First-principles data

Compound	Symmetry	Theory	Result
monoclinic Ba2SrIn2AsP3	Cm, No. 8	HSE06	nearest-neighbor distance averaged over As atoms 2.586 angstrom; nearest-neighbor distance averaged over P atoms 2.592 angstrom
In2Al2BAs5	Cm	HSE06	nearest-neighbor distance averaged over As atoms 2.269 angstrom